r2SCAN predicts that the (221) surface of Ni2Mg2H [#64] (NM calculation) has a surface formation energy of 1.2 J m⁻². r2SCAN gives the (100) surface of Fe3Ni24AlSi4 [Pm-3m] a surface formation energy of 2.5 J m⁻². r2SCAN predicts that the (010) surface of Ti5B6 [Cmmm] has a surface formation energy of 2.2 J m⁻². r2SCAN gives the (910) surface of SnCu3Li7Na4Te9 [#20] a surface formation energy of 0.3 J m⁻².